| Formula | Symmetry | Case | Functional | Remark | Result |
|---|---|---|---|---|---|
| an extra Rh atom in amorphous ZnSnO3 | - | charge +3, Fermi level at mid-gap, mean over cells' lowest sites | PBEsol on r2SCAN geometries | not checked against measurements; a learned potential made the glass | solution energy relative to bulk Rh -0.67 eV; solution energy relative to a free Rh atom -7.35 eV |
| amorphous In-Ga-O with In:Ga = 3:1 | - | In atom (bonded to 4 O; to 6 O without the defect; 2.78 Å from the defect) at an O vacancy (charge 0; the missing O was bonded to 4 In; nearest metals In at 1.7 Å, In at 2.2 Å, In at 2.4 Å, In at 2.8 Å and In at 3.3 Å) | DFT (r2SCAN) | not checked against measurements; a learned potential made the glass; it may ionize in a larger cell; with the core hole its sign may differ | initial-state indium 1s core-electron binding energy minus its mean value in the film without defects 0.50 eV; defect-induced initial-state shift in the In 1s binding energy of the same atom 0.10 eV |
| 2H-MoS2:Te (P63/mmc, 6.25% S-site substitution, [Te] = 2.3×10²¹ cm⁻³) | - | layered bulk, neutral dopants in a periodic supercell, undoped r2SCAN+rVV10 lattice parameters, without SOC | TASK on r2SCAN+rVV10 geometries | not checked against measurements | M_rms·V_cell for dopant scattering of electrons (q = 1.14 Å⁻¹, states 0.02 eV from Ec) 13 eV Å³ |
| dimerized Si0.5Ge0.5(100)-2×1 with one H adsorbed at each end of every dimer | - | reaction Si-H* + Si2Cl6 → Si-Si(SiCl3)Cl2* + HCl (ligand exchange on a hydrogen-ended surface; SiCl3 = trichlorosilyl), 1.22 nm² surface cell | RPBE//r2SCAN+rVV10 | not checked against measurements; one random arrangement of the alloy | ΔE_ads before reaction (negative if bound) 0.58 eV; reaction energy from separated reactants to separated products 1.08 eV; reaction energy at the most stable site found, from separated reactants to separated products 0.97 eV; E_rxn with the gaseous product still adsorbed, relative to the separated reactants 1.69 eV; desorption energy of the volatile product -0.61 eV |
| wurtzite AlN | P63mc | B on Al's site next to O on N's site, charge -1, C1 but nearly Cs symmetry, local vibrational mode: the only one, in a phonon gap | DFT (r2SCAN) | - | KE(defect B)/KE(mode) 0.12; normalized kinetic energy distribution (KED) weight in the mode for a neighboring N atom 1.69 Å away from the defect's B 0.09; kinetic energy distribution (KED) fraction for the more strongly contributing of 2 N atoms located 1.67 Å from the defect B 0.07; kinetic energy distribution (KED) fraction for the more strongly contributing of 2 Al atoms located 2.20 Å from the defect B 0.06; fraction of the mode's kinetic energy on an N atom 1.67 Å from the defect's B (smaller fraction of 2 such atoms) 0.05; fraction of the mode's kinetic energy on an Al atom 2.20 Å from the defect's B (smaller fraction of 2 such atoms) 0.05 |
| monoclinic HfO2 | P2_1/c | In-In pair (In_Hf–In_Hf), charge -1, spin 1/2, about C1 symmetry, nucleus: Hf with 7 O at 2.04 to 2.22 Å, 2.12 Å from the atom with the most spin | r2SCAN on HSE06 geometries | this charge is never the stable one; the isotropic part lacks core polarization | isotropic hyperfine coupling constant of ¹⁷⁷Hf -19.6 MHz; ¹⁷⁷Hf dipolar HFC A_dip (A∥ = A_iso + 2A_dip) -0.64 MHz |
| CN4Si2 | Aea2 | Y dopant on a Si site | hybrid DFT (HSE06) | a further charge may be stable; not checked against measurements | highest stable charge state 3 e; lowest thermodynamically stable charge state -1 e |
| the reaction Rh(acac)(cod)* → Rh(cod)* + acac* on Rh(111) precovered with 23.5 B per nm² | - | 1.57 nm² cell, acac: acetylacetonate, cod: 1,5-cyclooctadiene | rev-vdW-DF2 | this method missed its lab check on clean surfaces' barriers; the layer has a lower arrangement that the search missed; the barrier may be far too high, as the path may not begin at the reactant's lowest pose; the saddle has no imaginary mode on a rigid slab; the surface itself rearranges; the search may have missed a lower arrangement of the layer; DFT didn't follow the whole path; the saddle is mainly another motion than the bond's breaking | ETS relative to the gas-phase reactant -2.16 eV |
| bare (100)-oriented ZrN surface | - | ordered monolayer of the thiol C10H5F17S (R-SH → RS* + ½ H2, R = 1H,1H,2H,2H-perfluorodecyl), surface density 3.82 molecules per nm², 2 in each cell | r2SCAN+rVV10 on rev-vdW-DF2 geometries | this kind of calculation missed its lab check; such changes were mostly too negative | work function shift relative to the uncoated surface 2.74 eV |
| TiN(100) (clean surface) | - | surface Ti atom (bonded to H and 5 N; 0.1 Å below the adsorbate-free surface's top heavy atom) beside reacted SiH3Cl (split into SiH3 (on N and Ti) and Cl (on Ti)), adsorption density 0.86 nm⁻² | RPBE ΔSCF on r2SCAN+rVV10 geometries | its lab check passed, but had no case like this; its calibration, in a metal, may not carry over; other products may be lower | Ti 2p3/2 core-level binding energy (CLBE, Fermi-level reference, aligned to one measured peak) 454.70 eV |
| an O vacancy with added N near the interface of SiO2 on the polar faces of GaN | - | 0.7 Å into the amorphous SiO2 from interface 1, the Ga face, (0001), of GaN against SiO2 | HISS | one site in one model; not checked against measurements | binding energy with respect to atomic N (positive = exothermic binding), q = +1 → +1 4.29 eV; binding energy with respect to atomic N (positive = exothermic binding), q = 0 → 0 5.08 eV; binding energy with respect to atomic N (positive = exothermic binding), q = -1 → -1 6.49 eV; binding energy relative to an isolated N atom (positive if bound) with the Fermi level at the valence band maximum of GaN 1.79 eV; binding energy relative to an isolated N atom with the Fermi level at midgap of GaN (positive = bound) 4.68 eV; N removal energy referenced to the free atom at EF = Ev + Eg of GaN (positive if bound) 6.49 eV |
| C vacancy near the SiO2/4H-SiC(1-100) interface | - | 4H-SiC region, 1.2 Å from interface no. 2, 4 Si in the site's first coordination shell | hybrid DFT (HSE06) | one site in one model; this method missed its lab check | Fermi-contact term A_iso for Si-29, atom of highest spin density, q = -1 -315.7 MHz |
| AlRh | Pm-3m | helium trapped by the rhodium vacancy, He adjacent to 8 Al and 6 Rh | DFT (r2SCAN) | - | net Bader charge of helium -0.14 e; V_Bader(He) 5.3 Å^3 |
| Mo(110) surface with a 1/2 ML (2×1) oxygen overlayer in threefold sites | - | C atom (in C5H7O2; bonded to O and 2 C; one of 2 alike) of reacted acetylacetone (enol) (split into C5H7O2 (on Mo) and H (on Mo)), adsorption density 0.89 nm⁻² | PBEsol ΔSCF on r2SCAN+rVV10 geometries | not checked against measurements; other products may be lower | core-level C 1s binding-energy shift (relative to C bonded to O and 2 C in gaseous Hacac, C-O 1.25 Å, C-C 1.43 to 1.50 Å, after adding the adsorbate-free surface's work function) -2.23 eV |
| the gas-phase dissociation Hf(SiH3)(NMe2)3⁻ → Hf(NMe2)3⁻ + SiH3 | - | - | ωB97M-V//ωB97X-D3(BJ) | not checked against measurements; the ion is at best metastable; a dipole-bound anion wouldn't show in this basis | D(0 K) 2.87 eV |
| α-quartz GeO2 | - | Cl in an interstitial position, in the lowest-energy configuration along its migration path | DFT (r2SCAN) | not checked against measurements | ΔV_rel (q = +1, EF = EV) 18.3 Å^3; relaxation volume at charge +1, Fermi level at the bottom of the conduction band 25.0 Å^3 |
| Sn substituting for Ir at the Σ3 (112)[1-10] symmetric tilt grain boundary in CsCl-type IrAl | - | one solute atom per 0.88 nm² | RPBE | not checked against measurements | energy of the solute at its most stable segregation site minus that on a substitutional site in bulk IrAl -1.44 eV |
| polar Pca2₁ phase of Hf0.5Zr0.5O2 with 6.25 cat.% Mg and 6.25 cat.% W | - | unstressed, disorder represented by a single Hf14Zr14Mg2W2O64 quasirandom cell | DFT-LDA | not checked against measurements | calculated band-gap energy (counting any defect levels) 2.54 eV |
| amorphous HfO2/amorphous InGaZnO4 heterostructure | - | In atom (bonded to 3 O at 2.30 to 2.34 Å; 2.8 Å from the defect's centre; 0.1 Å into the amorphous InGaZnO4 from the interface) at an O vacancy (charge 0; 1.9 Å into the amorphous HfO2 from the interface) in a stack | r2SCAN ΔSCF on HSE06 geometries | atoms' shifts narrowly missed their lab check; one small model of the interface; includes a wider rearrangement of the stack; atoms move off their sites; the carrier is trapped on other atoms nearby | ΔEB(In 3d) relative to the same atom in the defect-free system -1.06 eV |
| InAs(110) surface, no adsorbates or surface termination groups | - | reaction AlMe3 → AlMe2* + Me* (dissociative adsorption), 1.57 nm² surface cell | ωB97M-V//r2SCAN+rVV10 | r2SCAN+rVV10 missed its lab check on barriers | activation barrier relative to the adsorbed state 0.43 eV; transition state energy with respect to the isolated reactants -0.79 eV; activation energy for the back reaction 0.38 eV |
| amorphous 3:1:1 indium-gallium-zinc oxide | - | O atom (bonded to 1 In and 3 Ga at 1.93 to 2.41 Å), undefected host, quenched structure no. 7 | DFT (r2SCAN) | such values missed their lab check; a learned potential made the glass; the sign means little, as η is near 1 | NQCC C_Q for ¹⁷O -2.03 MHz; EFG tensor asymmetry 0.94 |
| Ru | P6_3/mmc | pure shear stress on the (0001) plane in the [2-1-10] direction | DFT (r2SCAN) | past the first instability in r2SCAN | smallest ruthenium–ruthenium separation at maximum stress between atoms that were neighbours at zero strain 2.55 Å; length of the longest original Ru–Ru bond at the stress maximum 2.88 Å |
| bare (100) face of Si with tilted dimers in p(2×2) periodicity | - | one impact of a neutral 5 eV F atom, normal incidence, aimed 0.1 Å from the topmost Si atom, impact parameters 0.10 Å to top-layer Si and 1.82 Å to Si lying 1.4 Å below the top, slab temperature 0 K, depth measured from the topmost host atom (negative above it) | r2SCAN molecular dynamics | the total energy wasn't well conserved; one trajectory, not a mean | slab kinetic energy at 1.2 fs 0.00 eV; slab kinetic energy at 9.1 fs 0.01 eV; slab kinetic energy at 16.4 fs 0.07 eV; slab kinetic energy at 22.9 fs 0.09 eV; slab kinetic energy at 26.1 fs 2.61 eV; slab kinetic energy at 51.6 fs 5.32 eV |
| amorphous In-Zn-O with In:Zn = 2:1 | - | In atom (neighbours O at 2.05, 2.18, 2.19, 2.24 and 2.56 Å; H at 1.79 Å; nearest metal Zn at 3.02 Å; 1.79 Å from the defect) at an O vacancy holding two H (charge 0; as two H on metals; the missing O was bonded to 4 In; nearest metals In at 1.9 Å, In at 2.1 Å, In at 2.4 Å, In at 2.6 Å and In at 3.4 Å) | HSE06 ΔSCF on r2SCAN geometries | not checked against measurements; a learned potential made the glass | In 3d XPS binding energy shift vs. the mean over In atoms in the defect-free film -0.13 eV |